{"compound": "CuW", "space_group": "P6_3/mmc, No. 194", "system": "in the NbCu lattice", "method": "DFT (r2SCAN)", "mean distance to the nearest neighbour [Å]": 2.469, "mean distance from the W site to its 6 nearest neighbours [Å]": 2.595}
{"compound": "InAl2P2As", "space_group": "Cm", "system": "on the lattice of InAl2P2Sb", "method": "DFT (r2SCAN)", "mean distance to the nearest neighbour [Å]": 2.471, "mean distance from the As site to its 4 nearest neighbours [Å]": 2.569}
{"compound": "PdPtSe4", "space_group": "C2/m, No. 12", "system": "+1.5% (100) biaxial strain, out-of-plane dimension fixed", "method": "r²SCAN+D3(BJ)", "mean distance to the nearest neighbour [Å]": 2.527, "shortest distance from Pt to its first shell of neighbours [Å]": 2.523, "longest distance from Pt to its first shell of neighbours [Å]": 2.528}
{"compound": "CuAgSn", "space_group": "P4/nmm", "system": "on the lattice of CuInSn", "method": "DFT (r2SCAN)", "mean distance to the nearest neighbour [Å]": 2.749, "mean distance from the Ag site to its 4 nearest neighbours [Å]": 2.765}
{"compound": "Cr2NbC2", "space_group": "R-3m, No. 166", "system": "under uniaxial strain of +1.5% in the [1-100] direction, other dimensions fixed", "method": "DFT (r2SCAN)", "mean distance to the nearest neighbour [Å]": 2.013, "shortest distance from Cr to its first shell of neighbours [Å]": 1.957, "longest distance from Cr to its first shell of neighbours [Å]": 1.963}
{"compound": "ordered PbTi0.5Hf0.5O3", "space_group": "P4mm, No. 99", "method": "DFT (r2SCAN)", "mean distance to the nearest neighbour [Å]": 2.064, "lattice constant a [Å]": 4.003}
{"compound": "CuScCaTe3", "space_group": "P2_1/m, No. 11", "system": "in the SrScCuTe3 lattice", "method": "DFT (r2SCAN)", "mean distance to the nearest neighbour [Å]": 2.862, "mean distance from the Ca site to its 10 nearest neighbours [Å]": 3.458}
{"compound": "TiV3", "space_group": "P4/mmm", "system": "on the lattice of TiNb3", "method": "DFT (r2SCAN)", "remark": "doubtful", "mean distance to the nearest neighbour [Å]": 2.844, "mean distance from the V site to its 8 nearest neighbours [Å]": 2.844}
{"compound": "In2Cu6N", "space_group": "Fm-3m, No. 225", "system": "in the Ni6In2N lattice", "method": "DFT (r2SCAN)", "mean distance to the nearest neighbour [Å]": 2.131, "mean distance from the Cu site to its first shell of neighbours [Å]": 1.978}
{"compound": "AlLaSi", "space_group": "P-6m2, No. 187", "system": "in the LaAlGe lattice", "method": "DFT (PBEsol)", "mean distance to the nearest neighbour [Å]": 2.743, "mean distance from the Si site to its 3 nearest neighbours [Å]": 2.475}
{"compound": "AlIn4AuTe8", "space_group": "P-42m, No. 111", "system": "in the AgIn4AlTe8 lattice", "method": "DFT (r2SCAN)", "mean distance to the nearest neighbour [Å]": 2.728, "mean distance from the Au site to its 4 nearest neighbours [Å]": 2.754}
{"compound": "PbCdAs2", "space_group": "I-42d, No. 122", "system": "in the CdSnAs2 lattice", "method": "DFT (r2SCAN)", "mean distance to the nearest neighbour [Å]": 2.625, "mean distance from the Pb site to its 4 nearest neighbours [Å]": 2.676}
{"compound": "BiNa2KBr6", "space_group": "R3, No. 146", "system": "+1.6% (0001) biaxial strain, out-of-plane dimension fixed", "method": "hybrid DFT (HSE06)", "mean distance to the nearest neighbour [Å]": 2.948, "shortest distance from Bi to its first shell of neighbours [Å]": 2.847, "longest distance from Bi to its first shell of neighbours [Å]": 2.930}
{"compound": "Co3TaS4", "space_group": "P-43m, No. 215", "system": "in the VCo3S4 lattice", "method": "DFT (r2SCAN)", "mean distance to the nearest neighbour [Å]": 2.254, "mean distance from the Ta site to its 4 nearest neighbours [Å]": 2.315}
{"compound": "TiHfGa6", "space_group": "P4/mmm", "system": "on the lattice of ScHfGa6", "method": "DFT (r2SCAN)", "mean distance to the nearest neighbour [Å]": 2.841, "mean distance from the Ti site to its 12 nearest neighbours [Å]": 2.845}
{"compound": "Ga3Al2P2Sb3", "space_group": "R3m", "system": "+6.75% shear strain between [11-20] and [1-100]", "method": "DFT (r2SCAN)", "mean distance to the nearest neighbour [Å]": 2.479, "shortest distance from P to its first shell of neighbours [Å]": 2.371, "longest distance from P to its first shell of neighbours [Å]": 2.541}
{"compound": "PbCdTl2Br6", "space_group": "R3, No. 146", "system": "in the Tl2SrPbBr6 lattice", "method": "DFT (r2SCAN)", "mean distance to the nearest neighbour [Å]": 2.965, "mean distance from the Cd site to its 6 nearest neighbours [Å]": 2.852}
{"compound": "Au2YGe2", "space_group": "I4/mmm, No. 139", "system": "in the YPd2Ge2 lattice", "method": "DFT (r2SCAN)", "mean distance to the nearest neighbour [Å]": 2.575, "mean distance from the Au site to its 4 nearest neighbours [Å]": 2.530}
{"compound": "AlCuY", "space_group": "C2/m, No. 12", "system": "in the YCuZn lattice", "method": "DFT (r2SCAN)", "mean distance to the nearest neighbour [Å]": 2.638, "mean distance from the Al site to its 4 nearest neighbours [Å]": 2.567}
{"compound": "ZrSi2CGe2", "space_group": "Imm2, No. 44", "system": "+3% (100) biaxial strain, out-of-plane dimension fixed", "method": "DFT (r2SCAN)", "mean distance to the nearest neighbour [Å]": 2.225, "shortest distance from Ge to its first shell of neighbours [Å]": 2.444, "longest distance from Ge to its first shell of neighbours [Å]": 2.546}
{"compound": "Al4CdAs4Te", "space_group": "R3m, No. 160", "system": "in the CdAl4P4Te lattice", "method": "DFT (r2SCAN)", "mean distance to the nearest neighbour [Å]": 2.430, "mean distance from the As site to its 4 nearest neighbours [Å]": 2.414}
{"compound": "ordered LiSrBr0.5Cl2.5", "space_group": "P1, No. 1", "system": "in the Li2Ca2BrCl5 lattice", "method": "hybrid DFT (HSE06)", "mean distance to the nearest neighbour [Å]": 2.543, "mean distance from the Sr site to its 6 nearest neighbours [Å]": 2.899}
{"compound": "BiIrHf", "space_group": "F-43m, No. 216", "system": "in the HfCoBi lattice", "method": "DFT (r2SCAN)", "mean distance to the nearest neighbour [Å]": 2.660, "mean distance from the Ir site to its 8 nearest neighbours [Å]": 2.660}
{"compound": "MgSc2Se4", "space_group": "I-42m", "system": "on the lattice of MgAl2Se4", "method": "DFT (r2SCAN)", "mean distance to the nearest neighbour [Å]": 2.516, "mean distance from the Sc site to its 4 nearest neighbours [Å]": 2.519}
{"compound": "InBr (indium monobromide)", "space_group": "Cmcm, No. 63", "system": "in the InI lattice", "method": "hybrid DFT (HSE06)", "mean distance to the nearest neighbour [Å]": 2.939, "mean distance from the Br site to its 5 nearest neighbours [Å]": 3.367}
{"compound": "CoZr2Si2", "space_group": "C2/m, No. 12", "system": "under uniaxial strain of +1.6% in the [010] direction, other dimensions fixed", "method": "DFT (r2SCAN)", "mean distance to the nearest neighbour [Å]": 2.477, "shortest distance from Co to its first shell of neighbours [Å]": 2.274, "longest distance from Co to its first shell of neighbours [Å]": 2.408}
{"compound": "RuMoV2", "space_group": "P4/mmm, No. 123", "system": "in the Nb2MoRu lattice", "method": "DFT (r2SCAN)", "mean distance to the nearest neighbour [Å]": 2.761, "mean distance from the V site to its 8 nearest neighbours [Å]": 2.761}
{"compound": "V2O5 (vanadia)", "space_group": "P-1, No. 2", "system": "under uniaxial strain of +2% in the [100] direction, other dimensions fixed", "method": "rVV10", "mean distance to the nearest neighbour [Å]": 1.686, "longest distance from O to its first shell of neighbours [Å]": 2.025}
{"compound": "Ca2BiBr", "space_group": "R-3m", "system": "+2% uniaxial strain along [0001], other dimensions held", "method": "hybrid DFT (HSE06)", "mean distance to the nearest neighbour [Å]": 3.188, "shortest distance from Bi to its first shell of neighbours [Å]": 3.127, "longest distance from Bi to its first shell of neighbours [Å]": 3.127}
{"compound": "V2CSn", "space_group": "P6_3/mmc, No. 194", "system": "in the V2CGe lattice", "method": "DFT (r2SCAN)", "mean distance to the nearest neighbour [Å]": 2.159, "mean distance from the Sn site to its 6 nearest neighbours [Å]": 2.671}
{"compound": "Cu3Ti2", "space_group": "C2/m, No. 12", "system": "in the Ti2Pd3 lattice", "method": "DFT (r2SCAN)", "mean distance to the nearest neighbour [Å]": 2.690, "mean distance from the Cu site to its 12 nearest neighbours [Å]": 2.785}
{"compound": "Rh2Cu3", "space_group": "R-3m", "system": "+1.5% biaxial strain in the (0001) plane, other dimensions held", "method": "DFT (r2SCAN)", "mean distance to the nearest neighbour [Å]": 2.574, "shortest distance from Rh to its first shell of neighbours [Å]": 2.640, "longest distance from Rh to its first shell of neighbours [Å]": 2.678}